First-principles data

* CsInMo2O8 in P-3m1, -2.4% uniaxial strain along [11-20]: MACE-MPA-0 (machine-learned potential) cell volume per atom 22.4 Å³/atom
* monoclinic Cu2SiS3 in Cc, at 5 GPa: HSE06 cell volume per atom 16.9 Å³/atom
* ordered CGe0.5Si0.5 in R3m, pressure: 2 GPa: r2SCAN+rVV10 cell volume per atom 11.7 Å³/atom
* VPtSe4 in C2/m: rev-vdW-DF2 cell volume per atom 20.8 Å³/atom
* Sr3Hg2P4 in C2/m, +1% (010) biaxial strain: PET-OMat-S (machine-learned potential) cell volume per atom 25.5 Å³/atom
* LiAgGa2Sn2Se8 in Imm2: HSE06 cell volume per atom 24.0 Å³/atom
* ordered Cd0.375Hg0.125Zn0.5Se in R3m, pressure: 4.5 GPa: SevenNet-0 (machine-learned potential) cell volume per atom 24.8 Å³/atom
* In7Ge5 in Pmm2: PET-MAD-S 1.6 (machine-learned potential) cell volume per atom 23.3 Å³/atom
* ordered Ba0.5Sr0.5HBr2 in P1, P1 ordering, 67% unlike pairs: PBEsol cell volume per atom 27.2 Å³/atom
* Rb2TaBr6 in Fm-3m: LDA cell volume per atom 28.8 Å³/atom
* SrMoSe3 in Pm-3m: r2SCAN cell volume per atom 25.1 Å³/atom
* GeBi2Se4 in R-3m, -0.8% biaxial strain in the (0001) plane: PET-OMat-S (machine-learned potential) cell volume per atom 26.3 Å³/atom